Computed values

We ran LDA on a neutral cobalt vacancy (V$_{Co}$) (site 1 of 2) in Co$_{3}$NiSi$_{8}$ (Cmmm) (supercell of 24 atoms) and found that its density of states within about 0.4 eV of the Fermi level is 0.293 states/eV per atom.
When the (100) surface of K3PtO2 (P42/mnm) (9.4 Å film) is calculated with GGA-PBE, the density of states within about 0.2 eV of the Fermi level is 1.464 states/eV per atom.
We ran GGA-PBEsol on the (110) surface of Ti2CN (P4/mmm) (8.5 Å film) and found that its work function is 3.7 eV.
We ran WC on a neutral K interstitial in K2Sn2O3 (I213) (28-atom cell) (remark: doubtful) and found that its net spin moment of the cell is 0.075 μB and its largest spin moment on one atom is 0.011 μB.
We ran r²SCAN on the In$_{2}$Ga$_{2}$AlP$_{5}$(010) surface (Cm) (6.0 Å thick) and found that its surface energy is 0.9 J/m².
We ran GGA-PBE on the MgSnAs$_{2}$(11$\bar{2}$0) surface (R3m) (6.5 Å thick) and found that its electron affinity is 4.9 eV.
We ran GGA-PBE on the (001) surface of rutile ZnF2 (P42/mnm) (7.9 Å film) and found that its ionization potential is 7.7 eV.
When an aluminum dopant on a germanium site (Al$_{Ge}$) in GeSi$_{5}$ (P$\bar{1}$) (1-in-4 replacement) is calculated with PET-OMat-S (machine-learned potential), the substitution energy is 0.6 eV.
When Cl substituting for S (site 2 of 5) in a sheet of Hf2Zr3S10 (1 in 20) is calculated with r²SCAN, the work function is 5.1 eV.
When tungsten incorporated on the vanadium sublattice (W_V) in VGaC2 (R3m) (1 out of 7) is calculated with GGA-PBE, the lattice constant a is 3.322 Å, the lattice constant c is 15.77 Å, the mean distance from the doped site to its 4 nearest neighbours is 1.983 Å and the change in volume per atom is 0.989 %.
We ran PBEsol+D3(BJ) on a 2D form of 4H-stannic sulfide (2-layer stack) (remark: doubtful) and found that its ionization potential is 6.5 eV. As measured, SnS2 (P-3m1) has an ionisation energy of 6.44 eV (single crystal, 300 K, slight surface contamination, possible band bending, XPS).
We ran PET-OMat-S (machine-learned potential) on Ru$_{2}$Rh$_{4}$CoPtAl$_{8}$ (I4mm) and found that its shear modulus (Hill average) is 99.43 GPa, its Young's modulus (Hill average) is 253.5 GPa, its highest zone-centre vibration of the computed cell is 389.2 cm⁻¹, its energy of mixing from RuRh2CoAl4 and RuRh2PtAl4 in the P4mm structure is -1.177 meV/atom, its Poisson's ratio (Hill average) is 0.275 and its longitudinal speed of sound in a polycrystal is 6.185 km/s.
We ran GGA-PBEsol on the beta-tritin tetranitride(0001) surface (P6$_{3}$/m) (5.2 Å thick) (remark: doubtful: the cell's symmetry or starting geometry may have kept it from a lower structure) and found that its electron affinity is 5.6 eV.
When a sheet of SnPtS2Se2 (Pm) (2 layers) is calculated with GGA-PBE, the calculated smallest direct gap is 1.102 eV.
We ran r2SCAN+SOC on a neutral tungsten vacancy (V$_{W}$) (next to 6 Ge and 4 Si) in W$_{4}$Ge$_{3}$Si$_{5}$ (Amm2) (supercell of 24 atoms) and found that its density of states within about 0.4 eV of the Fermi level is 0.206 states/eV per atom.
We ran LDA on the B27 titanium monosilicide(010) surface (5.4 Å thick) (remark: doubtful: it includes the strain energy of another functional's geometry) and found that its surface energy is 2.3 J/m².
When a chlorine dopant on an oxygen site (Cl$_{O}$) (site 12 of 12) in Sb$_{2}$WO$_{6}$ (P$\bar{1}$) (1-in-24 replacement) is calculated with GGA-PBEsol, the lattice constant a is 7.433 Å, the lattice constant b is 7.753 Å, the lattice constant c is 10.33 Å, the mean distance from the doped site to its nearest neighbour is 2.387 Å and the change in volume per atom is 4.008 %.
We ran PBE+D3 on a neutral Te vacancy (site 1 of 2) in Te2Se7 (P1) (36-atom cell, Te-rich) and found that its formation energy is 1.3 eV.
We ran GGA-PBEsol on a film with its surfaces parallel to the (001) planes of CuAsS (approx. thickness 11 Å, Bi instead of the outermost As) and found that its work function is 4.3 eV.
We ran optB88-vdW on a neutral selenium vacancy (V$_{Se}$) (site 2 of 3) in Nb$_{2}$SSe$_{3}$ (P$\bar{6}$m2) (supercell of 36 atoms) (remark: doubtful) and found that its density of states within about 0.4 eV of the Fermi level is 0.699 states/eV per atom.
We ran GGA-PBEsol on a neutral native silicon interstitial (Si$_{i}$) in CdZnSiO$_{4}$ (I2$_{1}$2$_{1}$2$_{1}$) (supercell of 28 atoms) and found that its calculated widest gap near the Fermi level is 1.122 eV and its calculated gap between filled and empty levels is 0.820 eV.
We ran PET-OMat-S (machine-learned potential) on Ga$_{6}$PAs$_{2}$Sb$_{3}$ (Pm) and found that its volume is 26 Å³ per atom.
When InGa$_{3}$Al$_{2}$P$_{6}$ (C2) is calculated with MACE-MPA-0 (machine-learned potential), the shear modulus (Hill average) is 41.32 GPa, the Young's modulus (Hill average) is 106.4 GPa, the Poisson's ratio (Hill average) is 0.287, the Vickers hardness (empirical estimate) is 6.239 GPa, the longitudinal speed of sound in a polycrystal is 6.220 km/s and the transverse speed of sound in a polycrystal is 3.397 km/s.
When a neutral O vacancy (next to 1 Ga and 2 Sc) in ScGa3O6 (Cm) (30-atom cell, from the pure elements) is calculated with GGA-PBEsol, the formation energy is 4.9 eV.
When a 2D form of GeAsSe (Pnna) (layer count 1) is calculated with revPBE+D3(BJ), the electron affinity is 3.6 eV.
We ran PBE+D3(BJ) on a 2D form of In$_{3}$GaTe$_{2}$Se$_{2}$ (Cm) (layer count 1) (remark: doubtful) and found that its electron affinity is 4.3 eV.
We ran LDA on the VMo$_{2}$GeSi$_{5}$(010) surface (Cm) (9.0 Å thick) and found that its calculated band gap is 0.0 eV.
When the (10-10) surface of NaLi2H3 (P-3m1) (5.3 Å film) is calculated with LDA, the ionization potential is 4.6 eV.
We ran GGA-PBE on Cd$_{2}$Mg$_{3}$ZnO$_{6}$ (Cm) and found that its density is 4.646 g/cm³, its mean distance to the nearest neighbour is 2.028 Å, its lattice constant a is 12.41 Å, its lattice constant b is 3.393 Å, its lattice constant c is 8.012 Å and its β of the conventional cell is 103.3 °.
When a neutral V-on-Mo antisite in VMoCo2Si2 (P-4m2) (24-atom cell) is calculated with GGA-PBE, the mean outward shift of the defect site's first shell of neighbours is -0.014 Å and the largest shift of a host atom is 0.023 Å.
We ran GGA-PBEsol on the MgNi$_{4}$S$_{6}$(0001) surface (R$\bar{3}$) (16.0 Å thick) and found that its mean distance to the nearest neighbour is 2.257 Å, its distance between the film's outermost nuclei is 14.92 Å and its shortest distance between two atoms is 2.171 Å.
When a neutral germanium vacancy (V$_{Ge}$) (site 5 of 11) in PbGe$_{11}$ (P3m1) (Ge-rich environment, 48 atoms per supercell) is calculated with r²SCAN, the formation energy is 2.4 eV.